1. GaAl3N3Sb (Cm): LDA (remark: doubtful: it includes the strain energy of another functional's geometry) formation energy -0.67 eV/atom
2. MnP-type WP (Pnma), +2% biaxial strain in the (010) plane: LDA density of states within about 0.2 eV of the Fermi level 0.482 states/eV per atom, energy relative to the unstrained cell 17.31 meV/atom, mean in-plane stress, positive in tension 9.444 GPa
3. Au3Cu (Pm-3m), +3.6% shear strain between [110] and [001]: HSE06 lowest optical phonon at the zone centre (negative if imaginary) 79.87 cm⁻¹
4. AsK (Cmcm): TASK (remark: doubtful) mean Fermi velocity 4.271 10⁵ m/s